Formula, Symmetry, System, Functional, Remark, Result
rhombohedral Al₂AsB₄N₅, "R3, no. 146", "neutral N-site vacancy (site 2 of 3), 48 atoms per supercell", DFT-HSE06, doubtful: the result may have an error that comes from the set-up or the analysis, average outward displacement of the defect's nearest neighbors -0.252 Å
BaMnN3, Cmcm, -, DFT-PBEsol, -, a-axis lattice constant 4.167 Å; cell parameter along the b axis 12.28 Å; c-axis lattice parameter 5.583 Å; mass density 5.448 g/cm3; mean nearest-neighbour (NN) spacing 1.768 Å; shortest interatomic distance 1.260 Å
rhombohedral Al₂HfMgO₆, "R3, no. 146", -, DFT-HSE06, -, mass density 6.064 g/cm3; mean nearest-neighbour (NN) spacing 1.901 Å; a-axis lattice constant 5.021 Å; c-axis lattice parameter 13.28 Å; mean interatomic distance between aluminum and its 6 nearest neighbouring atoms 1.929 Å
orthorhombic CdS₃Te₂Zn₄, "Imm2, no. 44", "(100) facet, 8.1 Å thick film", HISS+SOC, -, calculated VBM–CBM gap 2.7 eV